Calculated properties

| Formula | Space group | System | Method | Mean electron mass [electron masses] |
|---|---|---|---|---|
| Zn2SeS | P3m1, trigonal | 2/2 SL | DFT (PBEsol) | 0.13 |
| CaCl2-type CaBr2 | Pnnm, orthorhombic | - | DFT-LDA | 0.73 |